DFT results

Crystal & Symmetry & System & Method & Result \\
\hline
Ti$_4$P$_3$ & I$\bar{4}$3d & (100) face, outermost layer P, subsurface 2 Ti and, on the other side, outermost layer 2 Ti, subsurface 2 P & r2SCAN & mean surface energy 1.62 J/m²; mean tensile surface stress averaged over directions 1.4 N/m \\
CuAu-type InGaAs$_2$ & - & S–vacancy defect pair (S$_\text{As}$–V$_\text{In}$), ordered mixed crystal & HSE06 & transition level above valence band (0/-1) 0.15 eV; transition level below conduction band (0/-1) 0.48 eV; transition level above valence band (-1/-2) 0.48 eV; transition level below conduction band (-1/-2) 0.15 eV \\